Computed values

At the r2SCAN+D3(BJ) level, antimony replacing tin in TiSn₂S₆ in P3̄m1 (1 of 8 replaced) shows a ΔE_sub of 1.16 eV.
At the PBE+D3(BJ) level, a neutral vacancy on the gallium sublattice (site 1 of 3) in Ga₅BAs₆ in Pmm2 (periodic cell with 24 atoms) shows a calculated HOMO-LUMO gap of 0.000 eV.